{"formula": "F₅MnNa₅O", "sg": "R3m, no. 160", "xc": "r2SCAN+U", "magnetic moment per atom [μB per atom]": 0.0}
{"formula": "Ba2GaO3", "sg": "P21", "xc": "r²SCAN", "magnetic moment per atom [μB per atom]": 0.0}
{"formula": "LaO₆V₃", "sg": "C222₁, no. 20", "xc": "r2SCAN+U", "magnetic moment per atom [μB per atom]": 0.0}
{"formula": "Ag₃F₆MnNO₃", "sg": "P1, no. 1", "xc": "r²SCAN", "remark": "the magnetic order is undecided", "magnetic moment per atom [μB per atom]": 0.2}
{"formula": "Mo₂O₆Sr", "sg": "P2₁/c, no. 14", "xc": "r²SCAN", "magnetic moment per atom [μB per atom]": 0.0}
{"formula": "La₂P₄Zn₃", "sg": "Pmc2₁, no. 26", "xc": "r2SCAN+rVV10", "magnetic moment per atom [μB per atom]": 0.0}
{"formula": "BiMo₂O₆", "sg": "C2/c, no. 15", "xc": "r2SCAN+rVV10", "magnetic moment per atom [μB per atom]": 0.0}
{"formula": "GeNiTi", "sg": "Pnma, no. 62", "xc": "r²SCAN", "magnetic moment per atom [μB per atom]": 0.0}
{"formula": "BaMg₃O₄", "sg": "P2₁/m, no. 11", "xc": "r²SCAN", "magnetic moment per atom [μB per atom]": 0.0}
{"formula": "BaCNi", "sg": "P2₁/m, no. 11", "xc": "r²SCAN", "remark": "the magnetic order is undecided", "magnetic moment per atom [μB per atom]": 0.0}
{"formula": "tetragonal TlInTe2", "sg": "I4/mcm", "xc": "r2SCAN+rVV10", "magnetic moment per atom [μB per atom]": 0.0}
{"formula": "BaGeO₂", "sg": "P1̄, no. 2", "xc": "HSE", "magnetic moment per atom [μB per atom]": 0.0}
{"formula": "Ru3B4", "sg": "Immm", "xc": "r²SCAN", "magnetic moment per atom [μB per atom]": 0.0}
{"formula": "K2CaCdSb2", "sg": "Pmc21", "xc": "r2SCAN+rVV10", "magnetic moment per atom [μB per atom]": 0.0}
{"formula": "PdPtS₂", "sg": "R3̄, no. 148", "xc": "HSE", "magnetic moment per atom [μB per atom]": 0.0}
{"formula": "Cu₂O₃", "sg": "C2/c, no. 15", "xc": "r2SCAN+U", "magnetic moment per atom [μB per atom]": 0.0}